crystal & symmetry & system & theory & remark & result \\
\hline
wurtzite GaN with Ca on 8.33% of the cation sites and Hf on 8.33% of the cation sites & - & (0001) film at -2% biaxial strain, one quasi-random Ga40Ca4Hf4N48 cell, uniform polarization reversal through the layered hexagonal structure & r²SCAN+rVV10 & - & mean anion–cation relative displacement 1.328 Å; mean effective charge of an anion over its switching displacement -2.92 e \\
monoclinic WO$_{3}$ with 0.9 S-for-O substitutions per nm² on its originally clean (001) facet & - & 1.08 nm² cell & HSE06//r²SCAN+rVV10 & - & highest occupied state of the slab's upper half relative to the vacuum level -8.45 eV; local LUMO energy in the slab's upper half (vacuum level as zero) -6.44 eV \\
CdSe (cadmium(II) selenide) & F-43m, no. 216 & in shear on (111) along [1-10], other stresses relaxed & r2SCAN meta-GGA & - & interatomic distance of the most elongated Cd-Se neighbor pair at 0% applied shear strain 2.654 Å; interatomic distance of the most elongated Cd-Se neighbor pair at 1.4% applied shear strain 2.654 Å; interatomic distance of the most elongated Cd-Se neighbor pair at 3.5% applied shear strain 2.655 Å; interatomic distance of the most elongated Cd-Se neighbor pair at 7% applied shear strain 2.657 Å; interatomic distance of the most elongated Cd-Se neighbor pair at 10.5% applied shear strain 2.660 Å; interatomic distance of the most elongated Cd-Se neighbor pair at 14% applied shear strain 2.664 Å \\
(2×1) Si(001) with H termination everywhere else & - & band of the symmetric Si-H stretch of SiH2 bonded to two Si (one mode per cell) at the reacting site after the step Si2H6(g) → Si2H5* + H* (at the two atoms of one dimer (bare Si and bare Si)), 2.4 nm² cell & r²SCAN+rVV10 & not checked against measurements; the product may have lower forms & IR intensity per cell from the dynamic dipole normal to the surface 1.6 km/mol \\
Co(EtCp)2 adsorbed on Si-terminated CoSi2(111) precovered with 8.1 H per nm² & - & 1.49 nm² cell & optB88-vdW//rev-vdW-DF2 & the same calculation in rev-vdW-DF2 missed its lab check on clean surfaces; the layer has a lower arrangement that the search missed & energy of adsorption (negative = exothermic) -1.61 eV \\
slab model of the tetragonal ZrO$_{2}$ (101) surface (P42/nmc, free-standing, 6 cation layers) & - & indexed on a 3.6 × 3.6 × 5.2 Å cell, bare, doped with 1 Y for Zr and 1 interstitial H per 45 Å² cell, dopants in the middle layers & r²SCAN on r²SCAN+rVV10 geometries & not checked against measurements; the doped film is only metastable & solution energy, taking up bixbyite Y$_{2}$O$_{3}$ and H$_{2}$O and giving off monoclinic ZrO$_{2}$ 0.159 eV per Y; size of the change in the vacuum-level discontinuity caused by doping 0.32 eV \\
α-cristobalite SiO$_{2}$(101) surface with 4.9 single silanol groups per nm² & - & Sn atom (in C6H18SbSi2Sn; bonded to Sb, and to O of the surface) of the adsorbed product of the step O-SnCl* + Sb(SiMe3)3 → O-Sn(Sb(SiMe3)2)* + SiMe3Cl (earlier: SnCl2 binds at O-H and loses Cl as HCl), coverage 0.61 per nm² & r²SCAN on r²SCAN+rVV10 geometries & the product may have lower forms & ground-state partial charge on Sn from Bader analysis 0.93 e \\
amorphous In-Zn oxide (In:Zn = 1:2) & - & O atom (bonded to 1 In and 3 Zn; 3.22 Å from the defect) at an O vacancy (charge 0; the missing O was bonded to 2 In and 2 Zn; nearest metals Zn at 1.7 Å, In at 2.1 Å, In at 2.1 Å, Zn at 2.7 Å and Zn at 3.3 Å) & HSE06 on r²SCAN geometries & such values missed their lab check; a learned potential made the glass; it may ionize in a larger cell & ¹⁷O NMR quadrupolar coupling parameter C_Q 2.30 MHz \\